{"formula": "the reaction Si(CH3)(CHCH2)* → SiCHCH2* + CH3* on Al-terminated θ-CuAl2(001)", "xc": "RPBE//rev-vdW-DF2", "remark": "not checked against measurements", "reaction energy for separately adsorbed reactants and products [eV]": 0.51}
{"formula": "Er-doped wurtzite GaN with Er on 33.3% of cation sites", "case": "stress-free, one quasi-random Ga32Er16N48 cell, lowest unconstrained path found for polarization reversal in 48 formula units", "xc": "HSE06 on r2SCAN+rVV10 geometries", "remark": "not checked against measurements", "polarization switching barrier [meV per formula unit]": 53.2}
{"formula": "the aqueous cleavage of the Ge-N bond of Ge(OH)3-NHGe(OH)3 (a cluster model of the oxidised surface of a nitride of Ge) by H3PO4", "case": "3 further explicit waters, etchant at 1 mol/L, associative path", "xc": "r2SCAN-D4/SMD//B3LYP-D4", "remark": "this method missed its lab check", "ΔG of the reactant complex vs. separated reactants (25 °C) [kJ/mol]": -5.7, "Gibbs free energy of the first transition state (Ge-O bond formation) relative to the separated reactants at 25 °C [kJ/mol]": 0.8, "Gibbs energy of the addition intermediate at 25 °C measured from the isolated reactants [kJ/mol]": -28.0, "ΔG_TS2 relative to the free reactants (Ge-N breaking, T = 25 °C) [kJ/mol]": -8.0, "ΔG(separated reactants → product complex) at 25 °C [kJ/mol]": -45.3}
{"formula": "α-tin monoxide", "sg": "P4/nmm", "case": "H_O defect", "xc": "r2SCAN+rVV10", "QTAIM charge of the H atom with the defect in the +1 charge state [e]": -0.54}